Simulation summary

Crystal & Space group & Method & Result \\
\hline
intermetallic Ag5Au2Zn4 & C2/m & DFT (r2SCAN) & ΔE_f -0.09 eV/atom \\
copper palladium selenide (CuPd4Se8) & F-43m & DFT (r2SCAN) & absorption cross section per particle volume (C_abs/V) for a small sphere immersed in water, 400 to 700 nm 17 μm²/μm³; absorption cross section per particle volume (C_abs/V) for a small sphere immersed in water, 700 to 1350 nm 4.2 μm²/μm³ \\
intermetallic Hf4ZrZn & P4/mmm & DFT (r2SCAN) & Hf-5d N(E_F) per eV per Hf atom 0.92; Zr-4d N(E_F) per eV per Zr atom 1.65; Zn-3d N(E_F) per eV per Zn atom 0.015 \\
RuSnSbO6 & P42nm & DFT (r2SCAN) & number of electrons in occupied 5s states per Sn atom 0.6; mean energy of the filled tin 5s states measured from the valence band edge -8.77 eV; number of electrons in occupied 5p states per Sn atom 0.9; mean energy of the filled tin 5p states measured from the valence band edge -6.52 eV; number of electrons in occupied 4d states per Ru atom 6.2; mean energy of the filled ruthenium 4d states measured from the valence band edge -2.62 eV \\